With DFT-r2SCAN, we obtain for a (131) slab of LaOs2B2 in Fddd a work function Φ of 3.61 eV. With an optimally tuned hybrid with spin-orbit coupling, we obtain for Ba3TeO6 (barium orthotellurate) in Cc a calculated Eg of 5.94 eV.